Computed values

According to PET-OMat-S (machine-learned potential), O₅TiW in Pmn2₁ (+1.6% biaxial strain in the (001) plane, other dimensions held) has an E(ε) − E(0) of 7.626 meV atom⁻¹ and a half-trace of the in-plane stress tensor (compression negative) of 5.230 GPa. According to r²SCAN+D3(BJ), ordered NbW₀.₅Mo₀.₅Se₄ in Pmm2 has a density of electronic states g(E) within roughly 0.4 eV on either side of the Fermi level of 0.475 states/eV per atom. According to GGA-PBEsol, Cd2GaTaBi4 in Pmm2 has a wavenumber of the lowest-lying optical phonon at the Brillouin zone centre (negative if imaginary) of 11.34 cm^-1. At the EAM (force field) level, Ag3Al in Fm-3m shows an elastic tensor component C11 of 83.58 GPa, an elastic tensor component C12 of 91.62 GPa and an elastic tensor component C44 of 47.27 GPa.